Simulation summary

Formula  Space group  Case  Functional  Remark  Result
WSe2 6-layer with stacking sequence AbA/BcB/AbA/CaC/AbA/BcB  -  sites labeled bottom to top, uppercase for anions and lowercase for cations  rev-vdW-DF2  not checked against measurements  valence-band maximum (VBM) vs. vacuum above the slab -5.124 eV; energy of the conduction band bottom with the top-side vacuum level set to zero -4.098 eV
hydroxylated monoclinic HfO2(-111) with terminal and bridging OH densities of 2.3 and 2.3 nm⁻² respectively  -  band of the bend of OH bonded to two Hf (the lower in wavenumber of 2 such; one mode per cell) at the reacting site before the step O-H* + AlMe3 → O-AlMe2* + CH4, 1.3 nm² supercell  r2SCAN+rVV10  such values missed their lab check in r2SCAN+rVV10  harmonic frequency 943 1/cm; harmonic wavenumber ν̃ of the deuterated analogue (D instead of H) 686 1/cm
tetragonal N3Ta4  I4/mmm, no. 139  C interstitial (C_i), C at the most stable site, with 6 Ta neighbors, diamond reference  r2SCAN  not checked against measurements  heat of solution without zero-point correction -0.40 eV
bare iridium (111) substrate  -  band of the symmetric C-H stretch of CH3 bonded to C (the higher in wavenumber of 2 such; one mode per cell) at the reacting site before the step ZnEt* → Zn* + Et* (earlier: ZnEt2 dissociates at its bond to Et), 1.0 nm² supercell  PBEsol  -  bond length averaged over the stretching bonds 1.106 angstrom
N(CH3)4⁺-assisted Si–N cleavage by aqueous OH⁻ in the Si(CH3)(NH2)2-NHSiH3 model of SiCN  -  3 extra explicit H2O, [preassociated etchant] = 1 M, associative mechanism  LC-ωPBE-D3(BJ)/SMD//B3LYP-D4  this method missed its lab check  G_rel of the reactant complex (RC) at 25 °C, with the infinitely separated reactants set to zero 24.0 kJ/mol; G_rel of the 1st TS (forming Si–O bond, 25 °C, zero at separated reactants) 74.1 kJ/mol; G(adduct intermediate) − G(separated reactants) at 25 °C 50.7 kJ/mol; ΔG(TS2, Si–N cleavage + H transfer) vs. separated reactants at 25 °C 69.9 kJ/mol; ΔG of the product complex vs. separated reactants (25 °C) -14.0 kJ/mol
amorphous phase of InGaZnO4 (3 K/ps quench)  -  In atom (bonded to 6 O; 3.37 Å from the defect) at interstitial H (charge +1; as a hydroxyl; nearest metals Ga at 2.5 Å, In at 2.7 Å, Ga at 2.9 Å, In at 3.1 Å and Zn at 3.1 Å)  HSE06 on r2SCAN geometries  such values missed their lab check, which had only other elements; a learned potential made the glass  C_Q(¹¹⁵In) -240 MHz
bixbyite In2O3  Ia-3  Ti on In's site next to Zn on In's site, charge +1, spin 1/2, on the In site with 6 O at a mean 2.19 Å and the In site with 6 O at a mean 2.19 Å, about C1 symmetry, nucleus: O with 4 In at 2.15 to 2.29 Å, 2.66 Å from the atom with the most spin  HSE06  a lower, rearranged state exists  net p-electron spin within the atom's projector augmented-wave sphere 0.082 electrons
amorphous InGaZnO_x (In/Ga/Zn molar ratio 1/3/6)  -  Zn atom (bonded to 4 O at 1.96 to 2.09 Å), defect-free, melt-quenched sample 6  HSE06 on r2SCAN geometries  such values missed their lab check; a learned potential made the glass  ⁶⁷Zn quadrupolar coupling constant C_Q 47.3 MHz
β-Si3N4(0001) with a NH2 coverage of 6.0 nm⁻² and a NH coverage of 6.0 nm⁻²  -  etch step (*N)2(*NH)Si(NH2) + HCl(g) + H2O(g) → (*N)2(*NH)SiCl + H2O(g) + NH3(g) (HCl replacing NH2, with H2O as the proton's relay), surface unit cell of 1.50 nm²  rev-vdW-DF2//r2SCAN+rVV10  r2SCAN+rVV10 missed its lab check on barriers; a higher saddle may lie on the way; the saddle covers only a later part of the step  intrinsic barrier from the adsorbed state 1.95 eV; energy of the TS referenced to the separated reactants 0.30 eV
aqueous F⁻-assisted H2O2 oxidation of the Si-Si bond of SiH(OH)2-SiH3, a cluster model for silicon  -  3 extra explicit H2O, preassociated etchant at 1 mol/L, multistep oxidation  r2SCAN-D4/SMD//B3LYP-D4  this method missed its lab check; the change with temperature is unreliable  log10 of the reaction rate per bond in 1/s from the Eyring equation at 80 °C with the preassociated etchant complex at 1 M 4.4
ordered Hf0.5Zr0.5O2  Cmmm, no. 65  K on the Zr site (KZr)  HSE06  the host's gap may be too narrow  donor level (0/1+) above Ev 0.83 eV; donor level (0/1+) below Ec 4.52 eV; transition level (3-/0) above Ev 1.07 eV; transition level (3-/0) below Ec 4.29 eV
ZrC  Fm-3m  Mo on Zr's site, rich limits set by the pure elements or spontaneous vacancies, ignoring other compounds  PBEsol on r2SCAN geometries  not checked against measurements  defect formation energy of dissolved Mo, Zr-rich chemical potentials, bulk Mo reference 0.95 eV; defect formation energy of dissolved Mo, C-rich chemical potentials, bulk Mo reference -0.02 eV
clean (110) surface of GaAs  -  C atom (bonded to O, and to Ga of the surface) of intact adsorbed CO, θ = 0.74 nm⁻²  r2SCAN on r2SCAN+rVV10 geometries  -  ground-state QTAIM charge of C 1.06 e
amorphous InGaZnO_x (In/Ga/Zn molar ratio 2/1/3)  -  defect-free, melt-quenched sample 7  LAK ΔSCF on r2SCAN geometries  such values missed their lab check; a learned potential made the glass  offset of the average oxygen 1s minus indium 3d binding-energy difference from the crystalline In2O3 value 0.03 eV; shift in mean XPS binding energy difference (O 1s − Ga 2p), referenced to crystalline β-phase Ga2O3 -0.21 eV; offset of the average oxygen 1s minus zinc 2p binding-energy difference from the crystalline ZnO value -0.30 eV
BCl3 adsorbed on bare diamond(100), with symmetric dimers (2×1)  -  coverage 0.99 per nm², reacted: split into BCl2 (on C) and Cl (on C), 1 B-Cl bond opened  rev-vdW-DF2//r2SCAN+rVV10  the same calculation in r2SCAN+rVV10 missed its lab check; other products may be lower  E_ads for reactive adsorption from the gas phase (negative if exothermic) -2.63 eV
CH3O* on Ru(0001) bearing 1.9 pre-adsorbed 1,3-cyclohexadiene (chd) molecules per nm²  -  1.59 nm² cell, chd: 1,3-cyclohexadiene  rev-vdW-DF2  this method missed its lab check on clean surfaces  formation energy relative to CH4(g), H2O(g) and H2(g) 0.51 eV
tetragonal ordered AlSb0.5As0.5  P-4m2, no. 115  Ti on the Al site (TiAl), atomically ordered alloy, each species in equilibrium with its pure elemental phase  r2SCAN+rVV10 with HSE06 band edges  not checked against measurements  midgap formation energy 0.75 eV; ground-state defect charge for EF − EV = Eg/2 0.00 e
initially adsorbate-free Al(110) slab with O added at an areal density of 6.7 nm⁻²  -  recoil ejection of O from the surface, outward normal impulse on an outermost oxygen atom bound to the surface via 2 aluminum neighbors, 0.90 nm² simulation cell at 0 K  PBEsol on r2SCAN geometries  the same calculation in r2SCAN missed its lab check on differences between elements' cohesive energies  ΔE for removal of neutral O to infinity (all atoms frozen) 8.89 eV
attack of aqueous OH⁻, accompanied by N(CH3)4⁺, that breaks the Ge–Ge bond of the Ge cluster model GeH2(OH)-GeH3  -  3 extra explicit H2O, [preassociated etchant] = 1 M, associative mechanism  r2SCAN-D4/SMD//B3LYP-D4  this method missed its lab check; ωB97M-V's barriers for Ge and SiGe are far above those from measured etch rates  maximum Gibbs energy rise from the reactants or any minimum to a later transition state at 25 °C 64.4 kJ/mol; log10 of the reaction rate per bond in 1/s from the Eyring equation at 25 °C with the preassociated etchant complex at 1 M 1.5
the aqueous cleavage of the Si-O bond of Si(OH)3-OSi(OH)2F (a cluster model of SiO2) by F⁻  -  3 further explicit waters, etchant at 1 mol/L, associative path  PBE0-D3(BJ)/SMD//B3LYP-D4  this method missed its lab check  maximum Gibbs energy rise from the reactants or any minimum to a later transition state at 25 °C 55.4 kJ/mol; log10 k (Eyring, per bond, k in s⁻¹, 25 °C, 1 M etchant) 3.1
gaseous Sb(tBu)Cl2  -  name: (tert-butyl)dichloroantimony  binary-encounter-Bethe (BEB) theory on G0W0 levels//ωB97X-D3(BJ)  not checked against measurements  electron-impact ionization rate constant (Maxwellian EEDF, Te = 2 eV) 5.7e-16 m³/s; electron-impact ionization rate constant (Maxwellian EEDF, Te = 3 eV) 4.8e-15 m³/s; electron-impact ionization rate constant (Maxwellian EEDF, Te = 5 eV) 3.2e-14 m³/s; electron-impact ionization rate constant (Maxwellian EEDF, Te = 10 eV) 1.7e-13 m³/s
Si-I  -  Al–Te defect pair (AlSi–TeSi), spin-polarized, total moment 0 μB at charge state +1 and 1 μB at charge state 0  DD-r2SCAN  depends on the cell's size; from an extrapolated curve; such barriers missed their lab check, and real ones can be far lower  electron capture barrier Eb (classical, CCD, initial charge state q = +1) 0.13 eV
amorphous InGaZnO_x (In/Ga/Zn molar ratio 3/1/1)  -  Ga atom (bonded to 4 O at 1.82 to 1.86 Å), defect-free, melt-quenched sample 6  r2SCAN  such values missed their lab check; a learned potential made the glass  quadrupole interaction constant C_Q of the ⁷¹Ga nucleus 18.3 MHz; EFG asymmetry parameter η 0.67
bare anatase TiO2(101)  -  C atom (bonded to 3 H and N; one of 2 alike) of intact adsorbed SiMe3(NMe2), coverage 0.86 per nm²  r2SCAN+rVV10  -  minimum bond distance r_min(C–H) 1.09 angstrom; C-H bond length (max) 1.10 angstrom; r(C-N) 1.49 angstrom; vertical position with respect to the top non-H surface atom prior to adsorption 2.0 angstrom
hexagonal CW  P-6m2, no. 187  WC-type crystal, [11-2-3] shear loading on (11-22), cell otherwise free to relax  PBEsol  -  τ_true at shear strain γ = 1.4% 4.44 GPa; τ_true at shear strain γ = 3.5% 11.0 GPa; τ_true at shear strain γ = 7% 21.2 GPa; τ_true at shear strain γ = 10.5% 30.5 GPa; τ_true at shear strain γ = 14% 38.8 GPa; τ_true at shear strain γ = 17.5% 46.0 GPa
a-InGaO (In:Ga = 2:1)  -  O atom (neighbours Ga at 1.88 Å (which has 4 O), In at 2.06 Å (4 O), In at 2.08 Å (5 O); 2.71 Å from the defect) at an O vacancy holding one H (charge +1; as H on metal; the missing O was bonded to 4 In; nearest metals In at 2.2 Å, In at 2.2 Å, In at 2.5 Å, In at 2.6 Å and Ga at 3.6 Å)  LAK ΔSCF on r2SCAN geometries  not checked against measurements; a learned potential made the glass; without the cell's charged background, about 0.2 eV higher per unit of positive charge  O 1s BE shift vs. mean O BE of the defect-free film 0.24 eV
subsurface C_i in CuAl2(001) (θ phase, Al termination)  -  1.4 × 10¹⁴ C atoms/cm², most stable position in the 2.15–5 Å depth range  r2SCAN+rVV10 on rescaled rev-vdW-DF2 geometries  the same calculation in rev-vdW-DF2 missed its lab check on pure metals  absorption energy (C referenced to gas-phase CH4 − 2 H2, negative = exothermic) 2.69 eV; relative energy vs. surface C 0.50 eV
clean (10-10) surface of GaN  -  one impact of a neutral 15 eV Ar atom, incident along the normal, aimed at a point 0.1 Å from the middle of the widest gap between the top atoms, on a line that passes 1.64 Å from N at the top and 1.73 Å from Ga 0.3 Å below the top, slab at 0 K, at the moment of the greatest force on the projectile  PBEsol on r2SCAN geometries  not checked against measurements; one trajectory, not a mean  potential energy with respect to the substrate at rest and the projectile at infinite separation 9.32 eV
a bilayer of boron phosphide on MoSSe (S-Mo-Se from the bottom) midway between AbA Ba and AbA Cb stacking  -  sites lettered from the bottom, anions in capitals, strained to a common lattice  optB86b-vdW  not checked against measurements  change in electrostatic potential from the bottom vacuum to the top vacuum 893.4 mV
amorphous InGaZnO_x (In/Ga/Zn molar ratio 2/3/1)  -  O atom (bonded to 1 In and 2 Ga; 2.98 Å from the defect) at an O vacancy (charge +2; the missing O was bonded to 2 In and 2 Ga; nearest metals Ga at 2.2 Å, In at 2.4 Å, In at 2.5 Å, Ga at 3.0 Å and Ga at 3.3 Å)  r2SCAN  not checked against measurements; a learned potential made the glass; without the cell's charged background, about 0.2 eV higher per unit of positive charge; with the core hole its sign may differ  O 1s XPS binding energy shift (initial-state approximation) referenced to the mean of all O sites in the defect-free film 0.39 eV; initial-state chemical shift of the O 1s XPS binding energy from the same atom's defect-free value 0.25 eV
cubic O3Y2  Ia-3, no. 206  Ta_i migration, path: the lowest for long-range travel, charge +2  r2SCAN  a change of spin could lower the barrier; the supercell may bias an open shell's anisotropy; not checked against measurements  strain derivative of the migration barrier for biaxial strain in the (001) plane (tensile positive), minimum over orientations -200 meV/%; strain derivative of the migration barrier for biaxial strain in the (001) plane (tensile positive), maximum over orientations 134 meV/%; (∂Em/∂ε)_min over orientations, uniaxial stress along [110], tension positive -182 meV/%; largest (most positive) strain coefficient of the migration energy among orientations, under uniaxial tension along [110] 94 meV/%
a-InZnO (In:Zn = 2:1)  -  O atom (neighbours In at 2.08 Å (which has 5 O), In at 2.08 Å (5 O), In at 2.18 Å (6 O)), defect-free, melt-quenched sample 4, broadened by 1 eV, energy scale aligned to the experimental peak of ZnO  r2SCAN with a full core hole  not checked against measurements; a learned potential made the glass  absolute height of the 1st of 2 peaks in the oxygen K-edge absorption spectrum 0.89 Mb; O K-edge XAS intensity at the top of peak 2 of 2 (as a cross section) 0.82 Mb